A (110) slab of NiSe (nickel selenide) (~9 Å thick) was studied in HSE12s, where its average DOS within approximately ±0.2 eV of the Fermi level equals 0.592 states/eV per atom.

Within PBEsol, the (101) surface of Sr3Ti2O6 in I4/mmm (3.8 Å film) is found to have an average DOS within approximately ±0.2 eV of the Fermi level of 1.240 states/eV per atom.

Bi5GePt3 in P31m, no. 157 was studied in PBEsol (remark: doubtful), where its average DOS within approximately ±0.2 eV of the Fermi level equals 0.474 states/eV per atom.

the Ag2BaSb2 (110) surface in P4/nmm, no. 129 (film thickness 4.8 Å) was studied in PBEsol, where its average DOS within approximately ±0.2 eV of the Fermi level equals 0.430 states/eV per atom.

the B2 CdLu (110) surface (film thickness 12.8 Å) was studied in PBEsol, where its average DOS within approximately ±0.2 eV of the Fermi level equals 0.903 states/eV per atom.

Within SCAN+rVV10, the Al4GeRh (110) surface in I4_1/amd, no. 141 (film thickness 8.4 Å) is found to have an average DOS within approximately ±0.2 eV of the Fermi level of 0.292 states/eV per atom.

the Al3CoIrRh (110) surface in P4mm, no. 99 (film thickness 6.2 Å) was studied in HSE06, where its average DOS within approximately ±0.2 eV of the Fermi level equals 0.243 states/eV per atom, its spin polarization near the Fermi level equals -22.60 % and its largest on-site spin moment equals 1.734 μB.

Within HISS, Cu5Ge in Cmmm is found to have an average DOS within approximately ±0.2 eV of the Fermi level of 0.233 states/eV per atom.

Within N12, the C2GeInTi4 (11-20) surface in P-6m2, no. 187 (film thickness 7.7 Å) is found to have an average DOS within approximately ±0.2 eV of the Fermi level of 0.628 states/eV per atom.

the NTaW (100) surface in P4/nmm, no. 129 (film thickness 6.1 Å) was studied in r2SCAN, where its average DOS within approximately ±0.2 eV of the Fermi level equals 0.648 states/eV per atom.

Within rVV10+SOC, the BaGa (100) surface in I4/mmm, no. 139 (film thickness 3.7 Å) is found to have an average DOS within approximately ±0.2 eV of the Fermi level of 1.540 states/eV per atom.

Within HSE06, the Mo2NbW3 (110) surface in Imma, no. 74 (film thickness 4.0 Å) is found to have an average DOS within approximately ±0.2 eV of the Fermi level of 0.757 states/eV per atom.

The (101) surface of Sr2Ag in I4/mcm (7.9 Å film) was studied in PBEsol, where its average DOS within approximately ±0.2 eV of the Fermi level equals 0.723 states/eV per atom.

Within r2SCAN+D4, Ba3LaO4 in I4/mmm, no. 139 is found to have an average DOS within approximately ±0.2 eV of the Fermi level of 0.232 states/eV per atom.

the InO4W (010) surface in P2_1/c, no. 14 (film thickness 7.2 Å) was studied in PBEsol, where its average DOS within approximately ±0.2 eV of the Fermi level equals 0.355 states/eV per atom.

La5NS4 in R-3m, no. 166 was studied in PBEsol, where its average DOS within approximately ±0.2 eV of the Fermi level equals 0.437 states/eV per atom.

the InTi8 (100) surface in I4/mmm, no. 139 (film thickness 8.9 Å) was studied in r2SCAN+D3(BJ)-ATM, where its average DOS within approximately ±0.2 eV of the Fermi level equals 1.469 states/eV per atom.

Within r2SCAN+SOC, the In5Ir2 (001) surface in C2/c, no. 15 (film thickness 11.4 Å) is found to have an average DOS within approximately ±0.2 eV of the Fermi level of 0.343 states/eV per atom.

the CCo4Fe2Ge2 (101) surface in I4/mmm, no. 139 (film thickness 16.5 Å) was studied in r2SCAN, where its average DOS within approximately ±0.2 eV of the Fermi level equals 0.851 states/eV per atom, its spin polarization near the Fermi level equals -42.05 % and its largest on-site spin moment equals 2.555 μB.

Within PBEsol, a (110) slab of ORuZr3 (slab thickness of about 9 Å, indexed in the ordered cell, Zr atoms nearest the surface replaced with Ti) is found to have an average DOS within approximately ±0.2 eV of the Fermi level of 0.812 states/eV per atom.

Within r2SCAN, the NbRu6Ti5 (001) surface in Immm, no. 71 (film thickness 13.0 Å) is found to have an average DOS within approximately ±0.2 eV of the Fermi level of 0.602 states/eV per atom.

The (11-20) surface of Ru3RhPt2 in P3m1 (8.1 Å film) was studied in PBEsol, where its average DOS within approximately ±0.2 eV of the Fermi level equals 1.520 states/eV per atom.

the CoFe2Ni2Pd (100) surface in C2/m, no. 12 (film thickness 7.5 Å) was studied in PBEsol, where its average DOS within approximately ±0.2 eV of the Fermi level equals 1.049 states/eV per atom, its spin polarization near the Fermi level equals -70.31 % and its largest on-site spin moment equals 2.968 μB.

Within HSE06, the C2SbSc4Te (11-20) surface in P-6m2, no. 187 (film thickness 8.6 Å) is found to have an average DOS within approximately ±0.2 eV of the Fermi level of 0.097 states/eV per atom.